Computed values

## clean molybdenum (110) surface, reaction AlEt3 → C6H14Al* + H* (by C-H scission; AlEt3 = triethylaluminium) at a full inhibitor layer of aniline (bound by aniline → C6H6N* + ½ H2; 2.6 per nm²), 1.54 nm² cell
r²SCAN+rVV10 results
Bader charge of the reacting Mo atom at the transition state: 0.17 e
Bader charge of the reacting C atom at the transition state: -0.03 e
Bader charge of the reacting H atom at the transition state: -0.32 e

## α-cristobalite SiO2(101) with 4.9 single silanols per nm², reaction O-Mo(NMe2)3* → O-MoH(NMe2)2* + MeN=CH2 (β-hydride elimination; following O-H* + Mo(NMe2)4 → O-Mo(NMe2)3* + HNMe2; the grafted Mo is bonded to one O of the surface), 1.63 nm² cell
r²SCAN+rVV10 results
Bader charge of the reacting Mo atom at the transition state: 1.97 e
Bader charge of the reacting N atom at the transition state: -1.21 e
Bader charge of the reacting C atom at the transition state: 0.33 e
Bader charge of the reacting H atom at the transition state: -0.10 e

## bare W(110), reaction MoCl5 → MoCl4* + Cl* at a full inhibitor layer of p-toluidine (bound by toluidine → C7H8N* + ½ H2; 2.0 per nm²), 1.48 nm² cell
r²SCAN+rVV10 results
remark: the inhibitors move aside, over an unknown barrier
Bader charge of the reacting Mo atom at the transition state: 1.44 e
Bader charge of the reacting Cl atom at the transition state: -0.65 e

## amorphous Si3N4 with 4.3 NH2 and 4.3 NH per 100 Å² of surface, reaction N-H* + Mo(NtBu)2(NMe2)2 → N-Mo(NtBu)2(NMe2)* + HNMe2 (Mo(NtBu)2(NMe2)2 = bis(tert-butylimido)bis(dimethylamido)molybdenum), 2.33 nm² cell
r²SCAN+rVV10 results
remark: one patch of a glass that a learned potential made; the slab has a lower form
Bader charge of the reacting Mo atom at the transition state: 2.28 e

## bare Cu(111), reaction MoOCl4 → MoOCl3* + Cl*, 0.88 nm² cell
r²SCAN+rVV10 results
Bader charge of the reacting Mo atom at the transition state: 1.86 e
Bader charge of the reacting Cl atom at the transition state: -0.56 e

## amorphous MoO3 with 4.1 OH per nm² (a model of molybdenum's native oxide), carrying the product of O-H* + MoO2Cl2 → O-MoO2Cl* + HCl, reaction MoO2Cl* + H2 → MoHOCl(OH)*, 1.46 nm² cell
r²SCAN+rVV10 results
remark: one patch of a glass that a learned potential made; the precursor's own reaction is doubtful
Bader charge of the reacting Mo atom at the transition state: 2.57 e
Bader charge of the reacting O atom at the transition state: -0.87 e

## pristine (100) surface of TiN, reaction MoO2Cl2 → MoO2Cl* + Cl* at a full inhibitor layer of thiophene (bound by thiophene → C4H3S* + ½ H2; 3.9 per nm²), 1.78 nm² cell
r²SCAN+rVV10 results
remark: an unconfirmed saddle; other bonds change too
Bader charge of the reacting Mo atom at the transition state: 2.19 e
Bader charge of the reacting Cl atom at the transition state: -0.62 e

## a-TiO2 (4.1 OH/nm²), reaction O-H* + MoCl5 → O-MoCl4* + HCl at a full inhibitor layer of acetylacetone (enol) (bound by Hacac + OH* → C5H7O2* + H2O; 2.0 per nm²), less one molecule per cell,, 1.46 nm² cell
r²SCAN+rVV10 results
remark: one patch of a glass that a learned potential made
Bader charge of the reacting Mo atom at the transition state: 2.24 e
Bader charge of the reacting Cl atom at the transition state: -0.42 e